Simulation summary

Task: estimate the OFR2 result for NaMoCl6 (R-3).
Answer: net magnetic moment 0.12 μB per atom

Q: What does DFT (r2SCAN) give for pyrochlore Lu2Ti2O7 (Fd-3m) (-1% uniaxial strain along [001])?
A: The mean electronic relative permittivity is 5.475, the long-wavelength refractive index (mean over directions) is 2.340 and the birefringence (extraordinary less ordinary index) is -0.011.

Task: estimate the DFT (PBEsol) result for InAl2NP2 (P3m1).
Answer: formation energy -0.43 eV per atom

Q: What does DFT (PBEsol) give for Zr2N (I41/amd)?
A: The resistivity at 300 K is 35.7 μΩ cm.

Q: What does DFT-LDA give for Pb2AlNbO6 (I4/m)?
A: The theoretical smallest direct gap is 2.563 eV.

Q: What does hybrid DFT (HSE06) give for Ag2InGaF6 (C2/m)?
A: The volume is 15.3 Å³ per atom.

Task: estimate the hybrid DFT (HSE06) result for Ga4AsPSb2 (I-4) (+1% uniaxial strain along [100]).
Answer: theoretical band gap 1.18 eV

Task: estimate the WC result for Cd4SO3 (P63mc).
Answer: energy of mixing from CdS and CdO in the P63mc structure 24.93 meV/atom

Q: What does MACE-MPA-0 (machine-learned potential) give for FeRh2In (P4/mmm)?
A: The elastic constant C44 is 89.46 GPa and the Poisson's ratio (Hill average) is 0.335.

Task: estimate the hybrid DFT (HSE06) result for Sc4Se5S (Pm).
Answer: theoretical smallest direct gap 1.969 eV

Task: estimate the DFT (PBEsol) result for Au2Ni2SnSb (I4mm).
Answer: bulk modulus 123 GPa

Q: What does DFT (PBEsol) give for InAl3As2Sb2 (Pm) (remark: doubtful)?
A: The mean electronic relative permittivity is 11.93 and the long-wavelength refractive index (mean over directions) is 3.454.

Q: What does hybrid DFT (HSE06) give for CsScTe2 (R-3m)?
A: The theoretical band gap is 1.62 eV.

Task: estimate the DFT (r2SCAN) result for CsKScInCl6 (R3).
Answer: volume 32.0 Å³ per atom

Q: What does AM05 give for half-Heusler ZrPdGe (F-43m) (remark: without LO-TO splitting)?
A: The highest zone-center phonon frequency is 219 cm⁻¹.

Q: What does DFT (r2SCAN) give for CuAu3I4 (P-43m)?
A: The formation energy is -0.09 eV per atom.

Q: What does r²SCAN+SOC give for PdF3 (R-3c) (strained +5.4% in shear between [1-100] and [11-20])?
A: The density of states within about 0.2 eV of the Fermi level is 0.546 states/eV per atom.

Task: estimate the DFT (r2SCAN) result for Nb2VMo (Fm-3m).
Answer: electron-phonon coupling constant λ 0.795 and electrons' mean free path at 300 K 4.074 nm

Q: What does DFT (r2SCAN) give for YAlO3 (Pmc21) (remark: without LO-TO splitting)?
A: The highest zone-center phonon frequency is 805 cm⁻¹.

Task: estimate the DFT (r2SCAN) result for GaAl4As2Bi3 (I-4m2).
Answer: bulk modulus 54 GPa

Q: What does HSE06+D3(BJ) give for BiSb3SeTe5 (Cm) (remark: doubtful: it includes the strain energy of another functional's geometry)?
A: The energy of mixing from Sb4SeTe5 and Bi4SeTe5 in the C2/m structure is 4.413 meV/atom.

Task: estimate the DFT (PBEsol) result for ZnSiN2 (I-42d) ((001) biaxial strain, ε = +1.2%).
Answer: energy relative to the unstrained cell 2.401 meV/atom and mean in-plane stress, positive in tension 3.193 GPa

Task: estimate the MS2 result for NaTl2GaF6 (P-3m1) (remark: doubtful: it includes the strain energy of another functional's geometry).
Answer: formation energy -2.19 eV per atom

Q: What does rVV10 give for MgTl2S4 (R-3m) (in the MgTl2Se4 lattice)?
A: The lowest optical phonon at the zone centre (negative if imaginary) is 18.52 cm⁻¹.